DFT results

compound & space group & method & result \\
\hline
hexagonal Al3 Cu1 Zr2 & P6/mmm & DFT (r2SCAN) & d$_{NN}$(Cu–Al) 2.42 Å; d$_{NN}$(Zr–Al) 2.94 Å \\
Y2Ni3Cu & P63/mmc & DFT (r2SCAN) & CIE 1976 lightness 83; a* (CIELAB colour) 1; b* value 3; C*$_{ab}$ 3 \\
monoclinic Ag2 K2 S4 Th1 & C2/m & hybrid DFT (HSE06) & calculated bandgap 2.3 eV \\
MnNiAl12 & Amm2 & DFT (r2SCAN) & Mn-site V$_{zz}$ -1.79 ×10²¹ V/m²; electric field gradient asymmetry η at the manganese nucleus 0.36; Mn NQCC (absolute value) 14.3 MHz; frequency of the uppermost Mn NQR line 4.18 MHz; Ni-site V$_{zz}$ 0.66 ×10²¹ V/m²; electric field gradient asymmetry η at the nickel nucleus 0.85 \\